Calculated properties

| Formula | Symmetry | System | Theory | Remark | Result | experimental value |
|---|---|---|---|---|---|---|
| InAl3P3As | Pmm2 | on the lattice of GaAl3P3As | r2SCAN0 | - | computed energy band gap 2.81 eV | - |
| ScPdCu3Ni | #160 | - | r²SCAN | - | density 8.412 g/cm^3; mean NN distance 2.536 Å; cell length a 4.807 Å; lattice parameter c 11.86 Å; average distance from Ni to its 6 nearest neighbors 2.415 Å; average distance from Cu to its 6 nearest neighbors 2.407 Å | - |
| LiLuSTe | P3m1 | - | LDA+SOC | - | volume per atom 23.8 Å³/atom | - |
| CaZnGe | #129 | - | HSE06 | - | c33 95.16 GPa; c44 39.37 GPa; Poisson's ratio νH in the Hill approximation 0.220; polycrystalline longitudinal sound velocity 4.801 km/s; transverse wave speed cT in a polycrystalline solid 2.878 km/s; Debye temperature (elastic) 341.4 K | - |
| Cs2Be2PAs | #187 | - | PBEsol | - | B0 42 GPa | - |
| Mg2ZrO4 | #55 | - | r2SCAN-L | - | electron band mass 1.36 m_0 | - |
| MoIn4 | Im-3m | - | HISS | - | computed energy band gap 0.00 eV | - |
| MgCdSe2 | #8 | - | LDA | - | volume per atom 26.7 Å³/atom | - |
| Rb2AgAlCl6 | #225 | - | PBEsol | without LO-TO splitting | top zone-centre optical mode 330 cm-1 | - |
| Ta2Nb2CN | #156 | - | PBEsol | without LO-TO splitting | top zone-centre optical mode 653 cm-1 | - |
| SnSe2 | #166 | - | rVV10 | - | R(589 nm) 37.71 %; RI at 589 nm 3.892; RI at 193 nm 0.881; Im(ñ) at 193 nm 2.124 | SnSe2 (P-3m1): refractive index = 2.88 (at 589 nm, least principal value) |
| InPO4 | #82 | - | SG4 | - | VRH shear modulus G 9.75 GPa; Hill Young's modulus EH 24.46 GPa; c11 35.23 GPa; c12 -0.92 GPa; c13 14.08 GPa | - |
| ZrPdCuSn | #216 | - | PBEsol | - | frequency of the lowest Γ-point optical mode (negative values denote imaginary frequencies) 110.2 cm-1 | - |
| Nb3MoRu2 | #123 | - | HSE06 | - | ΔEf -0.36 eV/atom | - |
| Rb4H3Cl | #221 | - | r2SCAN0 | doubtful: it includes the strain energy of another functional's geometry | mixing enthalpy with respect to Fm-3m RbCl and Fm-3m RbH 25.67 meV atom⁻¹ | - |
| Bi3AsSe6 | #160 | +1% (0001) biaxial strain | r2SCAN+D3(BJ) | - | volume per atom 27.6 Å³/atom | - |